r2SCAN gives ZnCd₃Te₃S (space group No. 8) an energy of formation of -0.62 eV/atom.
PBEsol gives TaNi₂B₄ (space group No. 71) an energy of formation of -0.49 eV/atom.
LDA gives Ga3AlPSb3 (space group Cm) (remark: doubtful: it includes the strain energy of another functional's geometry) an energy of formation of -0.18 eV/atom.
HSE06 gives Cd2TlPN4 (space group Pmn21) an energy of formation of 0.15 eV/atom.
MACE-MPA-0 (machine-learned potential) gives RbAgO2 (space group Cmcm) an energy of formation of -0.80 eV/atom.
r2SCAN gives K₅H₃F₂ (space group No. 12) an energy of formation of -1.34 eV/atom.
PET-OMAD-S (machine-learned potential) predicts that Ga4BSb5 (space group Imm2) has an energy of formation of 0.03 eV/atom.
PBEsol predicts that Sr2Mg2Ag4Al3In (space group Cm) has an energy of formation of -0.26 eV/atom.
PBEsol predicts that La₂In₂TeSe₃ (space group No. 6) has an energy of formation of -1.31 eV/atom.
BEEF-vdW gives antiperovskite Cr₃PtN (remark: not the ground state; doubtful) an energy of formation of -0.25 eV/atom.
r²SCAN+SOC predicts that Mg₂Sc₂Ag₃Zn (space group No. 115) has an energy of formation of -0.29 eV/atom.
r2SCAN gives TaWMo₂ (space group No. 12) an energy of formation of -0.09 eV/atom.